Calculated properties

r²SCAN run on PbGe2SeTe2 [Cm] finished: conduction-band effective mass = 0.45 m_0
r²SCAN+SOC run on Co2PtAl4 [Imm2] finished: electronic DOS in a window of about ±0.2 eV centered on the Fermi energy = 0.441 states/eV per atom
PET-OMat-S (machine-learned potential) run on CrCu₅As [P4/mmm] (remark: not the ground state; doubtful: it relaxed to a cell whose proportions differ from the given one's by over 8%) finished: mean atomic volume = 14.1 Å3/atom
r²SCAN run on K₂LiScBr₆ [I4/m], under biaxial strain of +1.5% in the (001) plane, other dimensions fixed finished: ΔE vs. the undeformed cell = 1.742 meV atom⁻¹, mean in-plane stress σ∥ (positive = tensile) = 0.640 GPa
r²SCAN+SOC run on Pd3Cu2 [R-3m] finished: electronic DOS in a window of about ±0.2 eV centered on the Fermi energy = 0.960 states/eV per atom
PBE+U run on BaGdMn₄O₇ [Cmc2₁] finished: lattice constant a = 6.459 Å, b = 11.59 Å, c = 10.73 Å
rMS-RPBEl run on Zr₃MnAl₃Si₂ [P-62m] finished: E_f = -0.59 eV per atom
HSE06 run on Pb2Zn2S3Te [R3m], on the lattice of Pb2Cd2S3Te finished: calculated energy band gap = 1.15 eV
HSEsol run on RbTmO₂ [R-3m] finished: calculated energy band gap = 0.00 eV
PET-MAD-S 1.6 (machine-learned potential) run on Sc₃TiPd₄ [I4/mmm], (001) biaxial strain, ε = +1% finished: ΔE vs. the undeformed cell = 1.284 meV atom⁻¹, mean in-plane stress σ∥ (positive = tensile) = 1.197 GPa
r²SCAN run on Rb₂PbHfSe₄ [P1] (remark: doubtful) finished: conduction-band effective mass = 0.66 m_0
PBEsol run on Rh₄CoSi₂ [R-3m], collinear up-up-down state finished: magnetic moment per atom = 0.11 μB per atom
r²SCAN+D3(BJ) run on AgIrS₂ [P-3m1] finished: conduction-band effective mass = 0.28 m_0
MACE-MPA-0 (machine-learned potential) run on TiV₃O₈ [Pm], applied [100]–[010] shear of +2.4% finished: ΔE vs. the undeformed cell = 0.558 meV atom⁻¹, τ = 0.439 GPa
HSE06@PBE run on MgPbSSe [P-6m2], under biaxial strain of +1.6% in the (0001) plane, other dimensions fixed finished: calculated energy band gap = 1.28 eV
WC run on Mo₃AsP₂ [R32], ordered, space group R32, 67% unlike pairs finished: calculated energy band gap = 0.00 eV
PET-OMat-S (machine-learned potential) run on TaAuCu [P4/nmm] finished: E_f = 0.01 eV per atom
r²SCAN+rVV10 run on MnTaSe₃ [P2₁/m], at a pressure of 2 GPa (remark: doubtful: this method may have relaxed the cell to another structure than the given one) finished: electronic DOS in a window of about ±0.2 eV centered on the Fermi energy = 0.492 states/eV per atom, largest local magnetic moment (spin contribution) = 4.121 Bohr magnetons
optB88-vdW run on BaSrGe₂Se₄ [P2/m] finished: direction-averaged hole mass mh (harmonic mean) = 0.534 m_0
HSE06 run on La₃Fe₂Ge₂ [Immm] finished: mean atomic volume = 23.2 Å3/atom
LDA run on Sc2FeAl4Si2 [I4/mmm] finished: electronic DOS in a window of about ±0.2 eV centered on the Fermi energy = 0.439 states/eV per atom
MACE-MPA-0 (machine-learned potential) run on Rh₅GaP [P4/mmm] finished: C44 = 75.78 GPa, ν (Hill average) = 0.337, longitudinal wave velocity of the polycrystalline aggregate = 5.658 km/s, transverse elastic wave velocity in the polycrystal = 2.804 km/s, Debye temperature from elastic constants = 386.6 K
PBEsol run on Cd₅MgS₅Te [P3m1] finished: ρ = 4.681 g/cm^3, average distance from each atom to its closest neighbor = 2.530 Å, lattice constant a = 4.184 Å, c = 20.46 Å, average distance from the Mg site to its 4 nearest neighbors = 2.487 Å
v2-sregTM run on InAl₄P₄As [I-4] (remark: doubtful) finished: conduction-band effective mass = 0.34 m_0